First-principles data

Compound & Space group & Case & Method & Electron effective mass m* [m₀] \\
\hline
Cs2MgCdBr6 & P-6m2 & periodic 2/2 multilayer & vdW-DF-cx & 0.41 \\
NaAgIn2Se4 & Pc & periodic 2/2 multilayer & DFT (LDA) & 0.08 \\